crystal & space group & case & theory & remark & isotropic hyperfine parameter a for zirconium-91 [MHz] \\
\hline
ordered Hf0.5Zr0.5O2 & Pc, No. 7 & substitutional Ta on the Hf site, polar orthorhombic phase, Hf and Zr in alternate (001) planes, charge -1, spin 1, about C1 symmetry, nucleus: Zr with 7 O at 2.05 to 2.33 Å, 3.36 Å from the atom with the most spin & DD-PBE0 on HSE06 geometries & hardly checked against measurements for such a metal; the isotropic part is numerically unsure by about 3 MHz; the isotropic part lacks core polarization & 4.32 \\
m-ZrO2 & - & complex formed by substitutional Sr on the Zr site and substitutional Cl on the O site, charge -2, spin 1/2, on the O site with 3 Zr at a mean 2.09 Å, about C1 symmetry, nucleus: Zr with 7 O at 2.06 to 2.30 Å, 3.09 Å from the atom with the most spin & HSE06 & hardly checked against measurements for such a metal; much of the isotropic part may be the PAW potential's error; the isotropic part is numerically unsure by about 3 MHz; the orbital term is left out, and may be large; the isotropic part lacks core polarization & 31.6 \\